| Compound | Space group | System | Theory | Remark | Surface formation energy [J m-2] |
|---|---|---|---|---|---|
| NaYAsBr(11$\bar{2}$0) surface | R3m | 16.5 Å thick film | r2SCAN+rVV10 | doubtful: it includes the strain energy of another functional's geometry | 0.9 |
| C54 TiGe$_2$(001) surface | Fddd | 6.6 Å thick film | PBE | - | 1.5 |
| ilmenite-type LiNbO$_3$(0001) surface | R$\bar{3}$ | 4.6 Å thick film | MACE-MPA-0 (machine-learned potential) | - | 0.4 |
| GeSiCSn(11$\bar{2}$0) surface | P3m1 | 7.4 Å thick film | PBEsol | - | 0.9 |
| Ni$_3$In$_2$Bi$_2$(001) surface | C2/m | 5.2 Å thick film | BLYP | - | 0.2 |
| TiSiO4 | Pmn21 | (100) surface, 8.5 Å film | SevenNet-l3i5 (machine-learned potential) | - | 1.3 |
| orthorhombic TiNiSi(001) surface | Pnma | 10.5 Å thick film | LDA | doubtful: it includes the strain energy of another functional's geometry | 3.2 |
| O3-KCrS$_2$(11$\bar{2}$0) surface | - | 5.4 Å thick film | CHGNet 0.3.0 (machine-learned potential) | - | 0.2 |